First-principles data

HSE06 predicts that the complex formed by an interstitial H atom and Fe replacing Ga in beta-Ga₂O₃ (Ga site in a shell of 6 O, mean radius 2.00 Å, charge states +1 and 0 with net moments of 5 μB and 4 μB respectively, the +1 state being metastable) (remark: the host also self-traps holes; such barriers missed their lab check, and real ones can be far lower) has a classical thermal barrier for hole capture from the 1D configuration-coordinate model, starting charge state 0 of 1.24 eV and a hole capture barrier from Marcus theory (initial charge state 0) of 1.07 eV.
DD-r2SCAN gives the complex formed by an interstitial H atom and Ge replacing Si in β-Si₃N₄ (spin magnetic moments of 0 and 1 μB in charge states +1 and 0, respectively) (remark: it has rearranged away from the named sites; one charge is never the lowest (negative U); one vibration describes it poorly; the carrier changes its orbital on the way; such barriers missed their lab check, and real ones can be far lower) a classical thermal barrier for hole capture from the 1D configuration-coordinate model, starting charge state 0 of 0.61 eV.
HISS predicts that the complex formed by an interstitial F atom and Li replacing Ga in wurtzite GaN in P6₃mc, #186 (spin magnetic moments of 1 and 0 μB in charge states 0 and -1, respectively) (remark: the same atoms are lower as another defect; such barriers missed their lab check, and real ones can be far lower) has an electron capture barrier E_b (classical, CCD, initial charge state q = 0) of 0.91 eV, a Marcus barrier for conduction-band electron capture by the 0 charge state of 0.82 eV and a hole capture barrier from Marcus theory (initial charge state -1) of 0.10 eV.
DD-r2SCAN gives the complex formed by an O vacancy and W replacing Hf in m-HfO₂ (O site, CN = 3 (Hf), d_avg = 2.08 Å, M = 2 μB (q = -2), 1 μB (q = -3)) (remark: the spin is unsure; such barriers missed their lab check, and real ones can be far lower) an electron capture barrier E_b (classical, CCD, initial charge state q = -2) of 0.01 eV and a Marcus barrier for conduction-band electron capture by the -2 charge state of 0.01 eV.
HISS gives interstitial C in monoclinic ZrO2 in P21/c (net spin 1 μB at charge +1 and 0 μB at charge 0) (remark: one charge is never the lowest (negative U); the host also self-traps holes; from an extrapolated curve; such barriers missed their lab check, and real ones can be far lower) a classical thermal barrier for hole capture from the 1D configuration-coordinate model, starting charge state 0 of 2.11 eV.